Computed values

When Cd3HgSe4 (Pmc21) is calculated with DFT-PBEsol, the formation energy is -0.47 eV/atom.
When Cu1 Hf6 Te2 (P-62m) is calculated with r2SCAN+D3(BJ)-ATM, the formation energy is -0.44 eV/atom.
When Ge1 S1 Se3 Zr1 (P1) is calculated with rev-vdW-DF2, the formation energy is -0.75 eV/atom.
We ran vdW-DF on La2 Ni3 (Cmce) (remark: doubtful: it includes the strain energy of another functional's geometry) and found that its formation energy is -0.27 eV/atom.
When Al1 Cu3 Zr2 (Fmmm) is calculated with DFT-PBEsol, the formation energy is -0.26 eV/atom.
When Au1 Ca1 Ga1 In1 (Cmc21) is calculated with DFT (LDA) (remark: doubtful: it includes the strain energy of another functional's geometry), the formation energy is -0.60 eV/atom.
In experiments on MgCN2 (R-3m), the formation enthalpy is -60.3 kcal/mol (298 K). When MgCN2 (R-3m) is calculated with PET-OMat-S (machine-learned potential), the formation energy is -0.71 eV/atom.
When Au1 Mg4 Pd5 (P4/mmm) is calculated with DFT-PBEsol, the formation energy is -0.60 eV/atom.